Simulation summary

formula & symmetry & system & method & remark & specific surface energy [J/m^2] & experiment \\
\hline
TiWSi$_4$(110) surface & F222 & t$_{film}$ = 8.0 Å & LDA & - & 2.72 & - \\
β-GaAlO3 & C2/m & (100) surface, 11.9 Å film & MACE-MPA-0 (machine-learned potential) & - & 0.42 & - \\
Al$_3$P$_2$As(100) surface & Imm2 & t$_{film}$ = 3.9 Å & PET-OMAD-S (machine-learned potential) & - & 0.79 & - \\
heazlewoodite (Ni$_3$S$_2$) & - & (0001) surface plane, t$_{film}$ = 7.0 Å & r2SCAN & doubtful: it includes the strain energy of another functional's geometry & 1.43 & - \\
CaSiGe(11$\bar{2}$0) surface & R3m & t$_{film}$ = 9.7 Å & LDA & doubtful: it includes the strain energy of another functional's geometry & 1.03 & - \\
beta-Si3N4 & P63/m & (0001) surface, 5.8 Å film & r2SCAN & doubtful: it includes the strain energy of another functional's geometry & 2.91 & Si3N4 (phase not stated): mean surface energy = 1.8 J/m² (clean powder) \\
HfNb$_2$VC$_4$(11$\bar{2}$0) surface & R3m & t$_{film}$ = 4.7 Å & PBEsol & doubtful: it includes the strain energy of another functional's geometry & 3.61 & - \\
NiSb2 & Pnnm & (100) surface, 7.8 Å film & LDA & doubtful: it includes the strain energy of another functional's geometry & 1.44 & - \\
AgReO$_4$(001) surface & I4$_1$/a & t$_{film}$ = 11.3 Å & r2SCAN & - & 0.28 & - \\
wurtzite AlAs(10$\bar{1}$0) surface & - & t$_{film}$ = 3.5 Å & PBEsol & - & 0.62 & - \\
W2MoGe2Si4 & Imm2 & (010) surface, 19.6 Å film & r2SCAN & doubtful: it includes the strain energy of another functional's geometry & 2.38 & - \\
B2 AuMg & Pm-3m & (110) surface, 18.4 Å film & PBEsol & - & 0.96 & - \\
LiCrSSe(11$\bar{2}$0) surface & R3m & t$_{film}$ = 3.6 Å & vdW-DF-cx & - & 0.84 & - \\
NaPd3 & I4/mmm & (100) surface, 5.9 Å film & PBE & doubtful: it includes the strain energy of another functional's geometry & 0.83 & - \\
beta-tin Si & I41/amd & (001) surface, 4.0 Å film & r2SCAN & doubtful: it includes the strain energy of another functional's geometry & 0.83 & Si (Fd-3m): surface energy = 1.24 J/m² \\
AgAl(10$\bar{1}$1) surface & R$\bar{3}$m & t$_{film}$ = 10.2 Å & r2SCAN & doubtful: it includes the strain energy of another functional's geometry & 0.91 & - \\